Formula  Symmetry  Theory  Remark  Calculated band-gap energy [eV]
Au5Bi2 intermetallic  #12  r²SCAN  -  0.00
ytterbium platinum silicide (YbPtSi)  #62  HSE  -  0.00
barium calcium cobalt oxide (Ba3CaCo2O8)  #164  r2SCAN+U  -  1.88
lithium strontium ruthenium oxide (LiSr6Ru2O12)  #12  HSE  -  0.15
lithium lead neptunium bromide (LiPbNpBr6)  #163  HSE  -  3.35
C10H6N2S2  #15  HSE  -  2.51
copper magnesium aluminum oxide (CuMg14AlO16)  #47  HSE  -  2.65
Yb2Cu3(TeO3)4Cl4  #2  HSE  -  3.39
scandium molybdenum fluoride (ScMoF6)  #225  HSE  -  4.01
potassium uranium oxide (K2UO4)  #55  HSE  -  3.99
Ba2SrGeO  P4/mmm  HSE  -  0.00
TiCo3Ga2 intermetallic  #164  r²SCAN  -  0.00
neodymium tantalum oxide (Nd3TaO7)  #20  r²SCAN  4f levels left out  4.07
LiTaTe3O12  P1  HSE  -  3.49
Na3Pu3SbSe8  R-3m  HSE  -  0.00
HgNF  P21/c  r2SCAN+rVV10  -  2.33